DFT results

DFT (PBEsol) run on Ca2IrTaO6 (space group P2_1/c, No. 14) finished: theoretical least direct gap = 1.33 eV
r2SCAN meta-GGA run on ordered Ga0.25Al0.75P (space group P-43m, No. 215) finished: theoretical least direct gap = 1.94 eV
HSE06 hybrid DFT run on ZnS (zinc(II) sulfide) (space group Pbam, No. 55) finished: theoretical least direct gap = 3.45 eV; vs experiment: ZnS (zinc-blende, F-43m): band gap 3.67 eV (298 K, direct, optical absorption)
r2SCAN meta-GGA run on NdMnAsO (space group P4/nmm, No. 129) (remark: 4f levels left out) finished: theoretical least direct gap = 1.24 eV